formula; symmetry; case; functional; total magnetic moment per atom [μB/atom]
Rh2NiGe; Fm-3m; (110) surface, 6.2 Å film; SOGGA; 0.33
DyPtGa; Pnma, no. 62; -; r²SCAN+SOC; 1.61